tetragonal NdZnAsO (1 0 0) (space group #129), 4.0 Å thin film
functional: r2SCAN meta-GGA
E_vac − E_VBM: 4.32 eV